Simulation summary

With a tunnelling model on r²SCAN (VASP, relaxed), we obtain for the C-on-Si defect in atomic layer 3 (site 4, next to 4 Si atoms) of the Si/amorphous Ti<sub>0.50</sub>Si<sub>0.50</sub> junction, sample 14 a log₁₀[ρ<sub>c</sub>/(Ω cm²)] of -9.19.